1. WMoSe2Te2 (No. 187), neutral point defect Vac_Mo, -0.75% biaxial strain in the (0001) plane of the ordered structure, 24-atom supercell: r2SCAN+rVV10 net spin moment of the cell 2.047 μB, largest spin moment on one atom 0.359 μB
2. corundum V2O3 (R-3c), (0001) surface, 4.7 Å film: optB88-vdW net moment 0.80 μB/atom
3. InN(11-20), film 9.0 angstroms in thickness: PBEsol ionization energy 5.42 eV
4. AuSn (No. 63), neutral point defect Vac_Sn, Sn-rich chemical potentials, 32 atoms per supercell, biaxial ε∥ = -1.5% in (11-20): WC (remark: doubtful: it includes the strain energy of another functional's geometry) defect formation energy 1.58 eV